Computed values

## rhombohedral AlF3, C at an interstitial site, best-case growth conditions for incorporation, μ_C = 0 eV with the elemental standard state as zero
r2SCAN with HSE06 band edges results
remark: a lower state may be missing; the guest may have taken a host atom's site; an unsure finite-size correction; not checked against measurements
defect formation energy at the valence band maximum (q = +4): -6.43 eV

## gaseous ReCl3, name: rhenium trichloride
ωB97M-V//ωB97X-D3(BJ) results
2S+1 (ground state): 5